{"formula": "C", "sg": "Fd-3m", "case": "Sc on C's site, in its lowest form at each charge", "xc": "DFT-HSE06", "remark": "the spin is unsure", "change in formation energy at a hydrostatic volume change of -1.5% (charge +1, Fermi level at the valence band top) [meV]": 559, "change in formation energy at a hydrostatic volume change of +1.5% (charge +1, Fermi level at the valence band top) [meV]": -551, "change in formation energy at -2% biaxial strain in the (001) plane in the most favourable orientation (charge +1, Fermi level at the valence band top) [meV]": 1351, "change in formation energy at +2% biaxial strain in the (001) plane in the most favourable orientation (charge +1, Fermi level at the valence band top) [meV]": -1174, "change in formation energy at -1% strain under uniaxial stress along [110] in the most favourable orientation (charge +1, Fermi level at the valence band top) [meV]": 249, "change in formation energy at +1% strain under uniaxial stress along [110] in the most favourable orientation (charge +1, Fermi level at the valence band top) [meV]": -426}
{"formula": "gaseous WHF3", "case": "name: trifluorohydridotungsten", "xc": "ωB97M-V//ωB97X-D3(BJ)", "remark": "a ground state's spin is unsure", "W 5d share of the extra electron's orbital in the relaxed anion [%]": 70, "W 6s share of the extra electron's orbital in the relaxed anion [%]": 29, "root-mean-square radius of the extra electron's orbital in the relaxed anion [Å]": 1.5}
{"formula": "antipolar orthorhombic (Pbca) ZrO2 with La on 12.5% of the cation sites and Ta on 12.5% of the cation sites", "case": "stress-free, one quasi-random Zr24La4Ta4O64 cell", "xc": "DFT (LDA)", "remark": "not checked against measurements", "calculated band gap (counting any defect levels) [eV]": 3.17}
{"formula": "an extra Cu atom in amorphous SiOCN with 11% H", "case": "charge 0, mean over cells' lowest sites", "xc": "PBEsol on r2SCAN geometries", "remark": "not checked against measurements; the glass is a bond-switching model", "solution energy (against bulk Cu) [eV]": 2.11, "solution energy (against a free Cu atom) [eV]": -1.96}
{"formula": "gaseous SnH2(NH2)2⁻", "case": "doublet, anion of: diamidodihydridotin", "xc": "ωB97X-D3(BJ)", "remark": "the ion is at best metastable", "largest H-Sn-N angle [degrees]": 163, "N-Sn-N angle [degrees]": 86}
{"formula": "isolated neutral Be–Cd atom pair", "case": "cadmium projectile, beryllium target at rest, energies in the laboratory system, classical scattering by the repulsive branch of the lowest state identified", "xc": "scalar-relativistic r2SCAN", "remark": "not checked against measurements", "nuclear stopping cross section (at 1347 eV) [eV Å²]": 438, "nuclear stopping cross section (at 4042 eV) [eV Å²]": 723, "nuclear stopping cross section (at 13474 eV) [eV Å²]": 1050, "nuclear stopping cross section (at 40421 eV) [eV Å²]": 1320}
{"formula": "cubic CdSe (cadmium selenide)", "sg": "F-43m, no. 216", "case": "antiphase boundary on (110), laterally translated relative to the ideal structure, repeat distance of 30 Å", "xc": "TASK on r2SCAN geometries", "remark": "not checked against measurements", "calculated band gap narrowing [eV]": 1.148, "valence band edge relative to the perfect crystal's [eV]": 0.917, "conduction band edge relative to the perfect crystal's [eV]": -0.231}
{"formula": "amorphous InGaZnO_x (In/Ga/Zn molar ratio 5/1/3)", "case": "Zn atom (bonded to 4 O; 3.22 Å from the defect) at an O vacancy (charge +2; the missing O was bonded to 2 In and 1 Zn; nearest metals Zn at 2.2 Å, In at 2.3 Å, In at 2.7 Å, Zn at 3.2 Å and In at 3.3 Å)", "xc": "DFT-r2SCAN", "remark": "not checked against measurements; a learned potential made the glass; without the cell's charged background, about 0.2 eV higher per unit of positive charge; with the core hole its sign may differ", "initial-state Zn 1s binding-energy shift (relative to its element's mean in the defect-free film) [eV]": 0.12, "initial-state Zn 1s binding-energy shift (relative to the same atom without the defect) [eV]": -0.07}
{"formula": "the gas-phase dissociative ionization e⁻ + HfO(OH)2 → Hf(OH)2 + O⁺ + 2 e⁻", "xc": "CCSD(T)//ωB97X-D3(BJ)", "remark": "not checked against measurements", "thermochemical threshold energy at 0 K [eV]": 20.30}
{"formula": "ZnO (zinc(II) oxide)", "case": "diffusion of interstitial sodium, path: the lowest for long-range travel within one plane, charge +1", "xc": "DFT-HSE06", "remark": "a rival form or path lies close; not checked against measurements", "lowest principal value of the saddle's elastic dipole less the ground state's orientation average (positive if it expands the crystal) [eV]": 1.4, "middle principal value of the saddle's elastic dipole less the ground state's orientation average (positive if it expands the crystal) [eV]": 1.6, "highest principal value of the saddle's elastic dipole less the ground state's orientation average (positive if it expands the crystal) [eV]": 11.3}
{"formula": "Cu2O(100) with 5.6 bridging OH/nm² (model of native copper oxide)", "case": "reaction RuCp2 → Ru(C5H5)* + C5H5* (RuCp2 = bis(cyclopentadienyl)ruthenium), simulation cell cross-section 1.43 nm²", "xc": "HSE06-D3(BJ)//r2SCAN+rVV10", "remark": "r2SCAN+rVV10 missed its lab check on barriers; its electronic state is in doubt", "activation barrier (from the adsorbed state) [eV]": 3.03, "transition-state energy (relative to the separated reactants) [eV]": 2.09}
{"formula": "dissociation of adsorbed AlCl3 into adsorbed AlCl2 and Cl on the Al/Sc-terminated Al3Sc(111) surface", "xc": "rev-vdW-DF2", "Al-Cl distance in the transition state (breaking bond) [Å]": 2.91, "magnitude of the transition state's imaginary frequency (rigid slab) [cm-1]": 36, "net Bader charge on the adsorbate in the transition state [e]": -1.25, "zero-point correction to the forward barrier [eV]": -0.01}
{"formula": "Si–Si bond rupture in aqueous medium with OH⁻ as the etching species (silicon represented by the cluster SiH(SiH3)F–SiH3)", "case": "associative pathway, 3 additional explicit waters, etchant concentration 1 mol/L", "xc": "PBE0-D3(BJ)/SMD//B3LYP-D4", "remark": "this method missed its lab check", "Gibbs energy of the reactant complex relative to the separated reactants (25 °C) [kJ/mol]": 38.4, "Gibbs energy of the first intermediate relative to the separated reactants (adduct, 25 °C) [kJ/mol]": -9.8, "Gibbs energy of the second transition state relative to the separated reactants (Si-Si breaks, 25 °C) [kJ/mol]": 10.0, "Gibbs energy of the second intermediate relative to the separated reactants (with the bond broken and a new group on the center, 25 °C) [kJ/mol]": 3.3, "Gibbs energy of the product complex relative to the separated reactants (25 °C) [kJ/mol]": -93.8}
{"formula": "the reaction Ru(CH3C(O)CHC(CH2)O)(acac)(CO)2* → Ru(acac)(CO)2* + CH3C(O)CHC(CH2)O* on Ru(0001)", "case": "acac: acetylacetonate", "xc": "r2SCAN+rVV10//rev-vdW-DF2", "remark": "this method puts whole depositions too far uphill", "reaction energy (each species adsorbed separately) [eV]": -0.58}
{"formula": "Si3N4 on the polar planes of GaN", "case": "Ga atom (bonded to 3 N at 1.98 to 2.01 Å and 1 Si at 2.52 Å; 0.0 Å from the defect's centre; 0.5 Å into the GaN from the interface at the Ga face (0001) of GaN) at a Ga dangling bond (backed by three N) (charge -1; 0.5 Å into the GaN from the interface at the Ga face (0001) of GaN) in a stack", "xc": "r2SCAN ΔSCF on HSE06 geometries", "remark": "atoms' shifts narrowly missed their lab check; one small model of the interface; the defect has rebonded away from its first site", "core-level Ga 2p binding-energy shift (relative to the same atom without the defect) [eV]": -0.46}
{"formula": "gaseous HfPh(OMe)2", "case": "name: dimethoxo(phenyl)hafnium", "xc": "ωB97M-V//ωB97X-D3(BJ)", "remark": "not checked against measurements", "adiabatic electron affinity [eV]": 0.44}
{"formula": "gaseous TaF5(NMe3)⁺", "case": "doublet, in loosely held pieces, cation of: pentafluoro(trimethylamine)tantalum", "xc": "ωB97X-D3(BJ)", "zero-point energy [eV]": 3.582}
{"formula": "gaseous GeCl2(OMe2)", "case": "name: dichloro(dimethyl ether)germanium", "xc": "binary-encounter-Bethe (BEB) theory on Hartree-Fock orbitals with an ωB97M-V threshold", "remark": "not checked against measurements", "electron-impact ionization rate coefficient (Maxwellian electrons, kT = 2 eV) [m³/s]": 4.1e-16, "electron-impact ionization rate coefficient (Maxwellian electrons, kT = 3 eV) [m³/s]": 3.3e-15, "electron-impact ionization rate coefficient (Maxwellian electrons, kT = 5 eV) [m³/s]": 2.2e-14, "electron-impact ionization rate coefficient (Maxwellian electrons, kT = 10 eV) [m³/s]": 1.1e-13}
{"formula": "alpha-quartz silicon dioxide", "sg": "P3_221, no. 154", "case": "(C_Si–Al_Si) defect complex, charge +1, spin 1, about C1 symmetry, nucleus: Al with 4 O at 1.68 to 1.81 Å, part of the defect, 3.56 Å from the atom with the most spin", "xc": "DD-PBE0 on HSE06 geometries", "quadrupole coupling eQVzz/h of ²⁷Al [MHz]": -13.8, "net spin on the atom (in its Voronoi cell) [electrons]": -0.010}
{"formula": "CoCp2 adsorbed on bare anatase TiO2(101)", "case": "associative (non-dissociative) adsorption at 0.86 nm⁻²", "xc": "r2SCAN+rVV10", "remark": "the gap nearly closes, so it's sensitive to the cell and method", "shortest nonbonded distance from adsorbate H to surface Ti [Å]": 3.09, "largest change in Co-C bond length on adsorption [Å]": -0.094, "largest change in C-C bond length on adsorption [Å]": 0.025}
{"formula": "w-Ga0.75Sc0.25N:B with B at 12.5% of cation sites", "case": "zero stress, one Ga30Sc12B6N48 special quasirandom structure (SQS), single-domain", "xc": "DFT-HSE06", "remark": "not checked against measurements", "elastic constant C11 [GPa]": 284, "elastic constant C12 [GPa]": 134, "elastic constant C13 [GPa]": 119, "elastic constant C33 [GPa]": 253, "elastic constant C44 [GPa]": 89}
{"formula": "SnO⁻ + H dissociation channel of electron attachment to an isolated Sn(O)H molecule", "xc": "CCSD(T)//ωB97X-D3(BJ)", "remark": "not checked against measurements", "thermochemical threshold energy at 0 K [eV]": -0.02}
{"formula": "first transition state (TS1) for aqueous Si-O scission in the SiO2 model cluster Si(OH)3-OSi(OH)3 by HF in the presence of H3O⁺", "case": "3 further explicit waters, etchant at 1 mol/L, its parts already together, associative path; at this point: Si-F forms and 2 H transfers", "xc": "ωB97M-V/SMD//B3LYP-D4", "Si-O Wiberg bond order (bond to the leaving group)": 0.68, "intrinsic atomic orbital charge on the central Si [e]": 1.93, "intrinsic atomic orbital charge on the leaving O [e]": -1.02, "Si-F Wiberg bond order (forming bond)": 0.20}
{"formula": "Si2N2O", "sg": "Cmc21", "case": "interstitial H next to interstitial H, charge +1, spin 1/2, about C1 symmetry, nucleus: Si with 1 O at 1.62 Å and 3 N at 1.72 to 1.73 Å, 2.72 Å from the atom with the most spin", "xc": "DFT-HSE06", "remark": "this charge is never the stable one; the isotropic part lacks core polarization", "isotropic ²⁹Si hyperfine coupling a [MHz]": -1.20, "axial ²⁹Si hyperfine coupling b (A∥ = a + 2b) [MHz]": -0.60}